DFT-r2SCAN run on 4H-silicon carbide (space group P63mc), C_i defect, 4H polytype, charge 0, Cs symmetry, local vibrational mode: the 3rd highest of 4, mostly of atoms other than the defect's C (remark: the ground state's spin is unsure) finished: mode frequency (harmonic) = 1033 cm⁻¹, harmonic LVM frequency ω with ¹³C instead of ¹²C at one neighbour 1.36 Å from the defect C atom = 1002 cm⁻¹
rev-vdW-DF2 run on clean GaN(0001)-2×2 with Ga adatoms, band of the bend of GaH bonded to three N (mixed with the wag of H bonded to two Ga; 2 modes per cell) at the reacting site after the step H2(g) → H* + H* (at an adatom and the nearest rest atom (bare Ga and bare Ga)), 1.0 nm² surface cell (remark: the product may have lower forms; less sure, as it couples to atoms that were held) finished: intensity-weighted band center in the harmonic approximation = 562 cm⁻¹
rev-vdW-DF2 run on clean Si0.25Ge0.75(001)-2×1, band of the rock of SiH3 bonded to Si (2 modes per cell) at the reacting site after the step Si2H6(g) → Si2H5* + H* (at the two atoms of one dimer (bare Si and bare Si)), 2.5 nm² cell (remark: the product may have lower forms) finished: intensity-weighted band center in the harmonic approximation = 492 cm⁻¹
rev-vdW-DF2 run on aminated monoclinic HfO2(001), with 3.8 bridging NH2 and 3.8 bridging OH per nm², band of the O-H stretch of hydrogen-bonded OH bonded to two Hf (4 modes per cell), 1.1 nm² surface cell (remark: such values missed their lab check in r2SCAN+rVV10) finished: intensity-weighted band center in the harmonic approximation = 2888 cm⁻¹